Simulation summary

amorphous In-Ga-Zn oxide (In:Ga:Zn = 2:1:1), 10 O atoms (those within 4 Å of the defect) at an O vacancy holding one H (charge -1; as H on metal; the missing O was bonded to 1 In and 2 Ga; nearest metals Ga at 1.9 Å, Ga at 2.0 Å, In at 2.3 Å, In at 3.0 Å and Zn at 3.5 Å) | r2SCAN (remark: not checked against measurements; a learned potential made the glass; it may ionize in a larger cell; metals trap two of the electrons, and in HSE06 such forms are almost never as stable as charge +1; without the cell's charged background, about 0.2 eV higher per unit of positive charge) | mean initial-state ΔE_B(O 1s) relative to the same atoms with no defect 0.05 eV
cubic boron monoarsenide [F-43m], Ti_B center, charge state -1, 2 unpaired electrons, off-site Ti resembling a vacancy-interstitial pair, free-carrier scattering neglected, defect concentration 1 × 10²⁰ cm⁻³ | HSE06 (partly with r2SCAN force constants) + T-matrix and Boltzmann transport (remark: the same calculation in r2SCAN missed its lab check on dopants that give free carriers; leaves out scattering by the defect's spin or reorientation; from a small supercell, whose images affect the defect strongly) | κ_lat at 300 K with the defects modeled as pure mass disorder 432 W/mK | LTC at 300 K with the defect modelled solely by changes in interatomic force constants 101 W/mK
clean (110) surface of tantalum, O atom (bonded to C; one of 2 alike) of intact adsorbed Mo(CO)6, 0.81 nm⁻² coverage | r2SCAN ΔSCF on r2SCAN+rVV10 geometries (remark: its lab check passed, but had no case like this; a charge-transfer final state, so the main line may lie higher) | BE(O 1s) relative to the Fermi edge with single-line experimental calibration 532.31 eV
aluminium antimonide [F-43m], cleavage on the (111) plane, split across an interplanar gap of 2.67 Å, exposing aluminum on one face and antimony on the opposite face | PBEsol on rescaled r2SCAN geometries (remark: not checked against measurements; may depend on the slab's thickness) | unrelaxed cleavage energy (total for both faces) 2.20 J m⁻²
In interstitial near the amorphous Al2O3/amorphous InGa3Zn2O8 interface, 5.7 Å into the amorphous InGa3Zn2O8 from interface 2, bonded to 6 O at charge +3, bonded to 1 In + 3 O at charge +1 | TASK (remark: one site in one model; the glass itself may hold the carrier; not converged with the cell's size; the same calculation in HSE06 missed its lab check) | (+3/+1) charge transition level above the a-InGa3Zn2O8 VBM 2.36 eV
hydroxylated hexagonal La2O3(0001), with 10.0 OH per nm², band of the antisymmetric La-O stretch of O bonded to Hf and three La (mixed with the Hf-O stretch of OH bonded to Hf and two La; skeletal bend at La bonded to eight O; one mode per cell) at the reacting site after the step O-H* + HfCl4 → O-HfCl3* + HCl, 1.2 nm² cell | rev-vdW-DF2 (remark: not checked against measurements; one of several forms of this termination; the product may have lower forms) | out-of-plane IR intensity per cell 0.5 km/mol
clean β-Si3N4(0001) slab, F atom (in C2F2; bonded to C; F-C 1.35 Å) of reacted hexafluorobutadiene (split into C2F3 (on N and Si), C2F2 (on N and Si) and F (on Si)), 0.67 nm⁻² coverage | r2SCAN+rVV10 (remark: the surface is metastable, as it has a lower form; other products may be lower) | height h above the top non-H atom of the adsorbate-free slab 2.3 Å
Sn in place of one Si atom 0.4 Å below the Sc-terminated ScSi(010) surface, axes c < a < b | rev-vdW-DF2 (remark: this method missed its lab check on pure metals; reference state: run without spin, though it may be magnetic) | segregation energy ΔE_seg referenced to a like site 5.4 Å beneath the surface (negative values favour this site) -0.58 eV
(43-74) twin interface in WC-type TaN | PBEsol + Landauer transport (remark: the same calculation in r2SCAN missed its lab check on pure metals' clean boundaries; a lower structure may exist; sensitive to the cell, as the crystal has few channels; its magnetic state is unsure) | specific resistance 24.7 fΩ m² | average reflection probability R 51.4 % | area-normalized Landauer conductance 0.02076 ×10¹⁵ S/m²
HCOO adsorbed on Ru(0001) precovered with 2.9 tmm per nm², 1.02 nm² cell, tmm: trimethylenemethane | rev-vdW-DF2 | closest O(ads)–Ru(surf) contact 2.13 Å | d_O–C of the adsorbed species 1.26 Å | d_C–H of the adsorbed species 1.11 Å
(0001)-oriented α-Al2O3 with its surface hydroxylated to 15.3 bridging OH per nm², Al atom (bonded to 3 I, and to 3 O of the surface) of intact adsorbed AlI3, 0.73 nm⁻² coverage | r2SCAN ΔSCF on r2SCAN+rVV10 geometries (remark: its lab check passed, but had no case like this) | ΔE_B(Al 2p3/2) relative to the substrate line 1.30 eV | initial-state contribution to the Al 2p3/2 core-level shift relative to the substrate peak 1.83 eV | Al 2p3/2 final-state shift vs. the substrate line -0.53 eV
CH3N(CH2)CH3* on Al/Cu-terminated η2-CuAl(001), Miller indices in the b < c < a setting | optB88-vdW//rev-vdW-DF2 (remark: the same calculation in rev-vdW-DF2 missed its lab check) | formation energy w.r.t. CH4(g) + NH3(g) + H2(g) 1.40 eV